Simulation summary

Crystal, Symmetry, System, Method, Remark, Result
SrTa2O4 (010), "Pbcm, no. 57", -, the study of adsorption in HSE06+D4 (starting from r²SCAN's structures), at this coverage, adsorption energy ΔE_H calculated with HSE06+D4 0.12 eV
Co2AlSn2, P-3m1, (0001) surface, the study of adsorption in HSE06+D4 (starting from r²SCAN's structures), -, adsorption energy ΔE_H calculated with HSE06+D4 -0.16 eV; energy of adsorption of CO from the D4-corrected HSE06 hybrid functional -1.23 eV; hydrogen adsorption energy minus CO adsorption energy from HSE06 with the D4 dispersion correction 1.07 eV
Mo6RuGa (100), "Pm-3, no. 200", -, the study of adsorption in HSE06+D4 (starting from r²SCAN's structures), -, adsorption energy ΔE_H calculated with HSE06+D4 -1.17 eV
HgCdO2 (11-1), "C2/m, no. 12", -, the study of adsorption in HSE06+D4 (starting from r²SCAN's structures), at this coverage, adsorption energy ΔE_H calculated with HSE06+D4 -0.192 eV
AgCdInSe3, Cm, (010) surface, the study of adsorption in HSE06+D4 (starting from r²SCAN+rVV10's structures), at this coverage, adsorption energy ΔE_H calculated with HSE06+D4 1.25 eV
SrCu2Si2, I4/mmm, (103) surface, the study of adsorption in HSE06+D4 (starting from r²SCAN's structures), -, adsorption energy ΔE_H calculated with HSE06+D4 -0.60 eV; energy of adsorption of CO from the D4-corrected HSE06 hybrid functional -1.03 eV; hydrogen adsorption energy minus CO adsorption energy from HSE06 with the D4 dispersion correction 0.44 eV
MgAu2Ga, P63/mmc, (10-12) surface, the study of adsorption in HSE06+D4 (starting from r²SCAN's structures), on one of two sides that nearly tie, adsorption energy ΔE_H calculated with HSE06+D4 -0.08 eV; hydrogen adsorption energy minus CO adsorption energy from HSE06 with the D4 dispersion correction 0.50 eV
RbCd4As3 (10-14), "R-3m, no. 166", -, the study of adsorption in HSE06+D4 (starting from r²SCAN's structures), at this coverage, adsorption energy ΔE_H calculated with HSE06+D4 0.43 eV; hydrogen adsorption energy minus CO adsorption energy from HSE06 with the D4 dispersion correction 0.62 eV
NaCl-type SrTe (100), -, -, the study of adsorption in HSE06+D4 (starting from r²SCAN's structures), -, adsorption energy ΔE_H calculated with HSE06+D4 1.72 eV
PtAg6 (11-20), "R-3m, no. 166", -, the study of adsorption in HSE06+D4 (starting from r²SCAN's structures), -, adsorption energy ΔE_H calculated with HSE06+D4 -0.53 eV; energy of adsorption of CO from the D4-corrected HSE06 hybrid functional -1.81 eV; hydrogen adsorption energy minus CO adsorption energy from HSE06 with the D4 dispersion correction 1.28 eV
CdZn7O8 (10-10), "P3m1, no. 156", -, the study of adsorption in HSE06+D4 (starting from r²SCAN's structures), -, adsorption energy ΔE_H calculated with HSE06+D4 -0.45 eV
Ti3VGa2N2, P3m1, (10-10) surface, the study of adsorption in HSE06+D4 (starting from r²SCAN's structures), on one of two sides that nearly tie, adsorption energy ΔE_H calculated with HSE06+D4 -0.65 eV
NaInSb, P-3m1, (0001) surface, the study of adsorption in HSE06+D4 (starting from r²SCAN's structures), at this coverage, adsorption energy ΔE_H calculated with HSE06+D4 1.10 eV; hydrogen adsorption energy minus CO adsorption energy from HSE06 with the D4 dispersion correction 1.11 eV
Ca3CdO4 (201), "Cmmm, no. 65", -, the study of adsorption in HSE06+D4 (starting from r²SCAN's structures), -, adsorption energy ΔE_H calculated with HSE06+D4 0.63 eV
Zr2InN (10-10), "P6_3/mmc, no. 194", -, the study of adsorption in HSE06+D4 (starting from r²SCAN's structures), -, adsorption energy ΔE_H calculated with HSE06+D4 -0.79 eV
HfNb2Mo (112), "Immm, no. 71", -, the study of adsorption in HSE06+D4 (starting from r²SCAN's structures), -, adsorption energy ΔE_H calculated with HSE06+D4 -1.23 eV; adsorption energy ΔE_N calculated with HSE06+D4 -3.17 eV; difference in adsorption energies ΔE_ads(H) − ΔE_ads(N) from D4-corrected HSE06 1.94 eV
Ag2HgGeTe3S (010), "Cm, no. 8", -, the study of adsorption in HSE06+D4 (starting from r²SCAN+rVV10's structures), at this coverage, adsorption energy ΔE_H calculated with HSE06+D4 0.79 eV
Hf3AlN (130), "Cmcm, no. 63", -, the study of adsorption in HSE06+D4 (starting from r²SCAN's structures), -, adsorption energy ΔE_H calculated with HSE06+D4 -1.42 eV
Rh2AlGe2 (0001), "P-3m1, no. 164", -, the study of adsorption in HSE06+D4 (starting from r²SCAN's structures), -, adsorption energy ΔE_H calculated with HSE06+D4 0.07 eV; energy of adsorption of CO from the D4-corrected HSE06 hybrid functional -1.09 eV; hydrogen adsorption energy minus CO adsorption energy from HSE06 with the D4 dispersion correction 1.16 eV
ZrAsS, Immm, (011) surface, the study of adsorption in HSE06+D4 (starting from r²SCAN+rVV10's structures), -, adsorption energy ΔE_H calculated with HSE06+D4 0.36 eV
AgMg2InTe4 (001), "I-42m, no. 121", slab: large, the study of adsorption in HSE06+D4 (starting from r²SCAN+rVV10's structures), at this coverage, adsorption energy ΔE_H calculated with HSE06+D4 1.33 eV
Cu4Te3S, Pmn21, (010) surface, the study of adsorption in HSE06+D4 (starting from r²SCAN's structures), -, adsorption energy ΔE_H calculated with HSE06+D4 -0.63 eV
Cu2MgSnS4, I-42m, (001) surface, the study of adsorption in HSE06+D4 (starting from r²SCAN+rVV10's structures), -, adsorption energy ΔE_H calculated with HSE06+D4 1.08 eV
ZrRh3B (100), "Pm-3m, no. 221", -, the study of adsorption in HSE06+D4 (starting from r²SCAN's structures), -, adsorption energy ΔE_H calculated with HSE06+D4 -0.70 eV